Calculated properties

Ta2PtPd4 (space group C2/m, #12); MACE-MPA-0 (machine-learned potential); lowest optical-branch frequency at the BZ center (negative for an imaginary mode): 92.44 cm^-1
Rb4Au2O (space group C2/m, #12); GGA-PBEsol; lowest optical-branch frequency at the BZ center (negative for an imaginary mode): 40.71 cm^-1